Simulation summary

GGA-PBEsol run on Sc₄TiAs₅, (100)-oriented film, around 8 Å thick, {310} surface in the parent cubic setting, substitutional Hf on the outermost Sc sites finished: density of electronic states g(E) within roughly 0.2 eV on either side of the Fermi level = 0.519 states/eV per atom
GGA-PBEsol run on CmO₂ (110) surface in #225, 9.5 Å thin film (remark: doubtful) finished: work function φ = 4.42 eV
DFT-LDA run on Li₂BaCd₂Ge₂ in #166, Pb_Ge, sublattice concentration 1/8 finished: density of electronic states g(E) within roughly 0.4 eV on either side of the Fermi level = 0.247 states/eV per atom
HSE run on LaY3O6 in Cm finished: arithmetic mean of the Voigt and Reuss shear moduli = 39.97 GPa, isotropic Young's modulus in the Voigt–Reuss–Hill (VRH) scheme = 107.7 GPa, enthalpy of mixing ΔH_mix from the P3̄m1 end members La₂O₃ and Y₂O₃ = 18.86 meV per atom, Poisson's ratio (Hill) = 0.347, v_L (polycrystal) = 5.405 km/s, transverse sound velocity v_t of the polycrystalline aggregate = 2.613 km/s